First-principles data

A surface In atom (bonded to 5 O, and to N of the adsorbate; 1.7 Å below the adsorbate-free surface's top heavy atom; one of 3 alike) beside the adsorbed product of the step OH* + N2H4 → NHNH2* + H2O on hydroxylated bixbyite In2O3(111), with 3.4 bridging OH per nm² (coverage 0.56 per nm²) was studied in HSE06 ΔSCF on r²SCAN+rVV10 geometries (remark: its calibration, in a metal, may not carry over; the product may have lower forms), where its In 3d5/2 BE (vs. E_vac of the adsorbate-free surface, one-point calibration to experiment) equals 448.58 eV.
Within HSE06 ΔSCF on r²SCAN+rVV10 geometries, an In atom (bonded to 3 C, and to O of the surface) of intact adsorbed InMe3 on TiO2(101) (anatase, clean surface) (0.86 nm⁻² coverage) (remark: its lab check passed, but had no case like this; its calibration, in a metal, may not carry over) is found to have an In 3d5/2 BE (vs. E_vac of the adsorbate-free surface, one-point calibration to experiment) of 448.99 eV.